Computed values

BP in F-43m, Lomer edge dislocation, Burgers vector 1/2⟨110⟩, line along ⟨110⟩, glide plane (001), core structure: 5/7 ring, dipole array with cores 15 Å apart; r2SCAN meta-GGA (remark: not checked against measurements; the crystal between the cell's cores is strongly sheared); length of the most compressed B-P bond, P core 1.87 angstrom; d_max(B–P) at the P core 2.22 angstrom; d(P-P) at the P core 2.25 angstrom